| compound | space group | theory | remark | result |
|---|---|---|---|---|
| CaRu2BSi2 | P4/mmm | DFT-PBEsol | without LO-TO splitting | highest-frequency Γ mode without LO–TO splitting 608 1/cm |
| Al3NiPt | P3m1, #156 | GW (G₀W₀@PBE) | - | N(E) within ~0.2 eV of EF 0.210 states/eV per atom |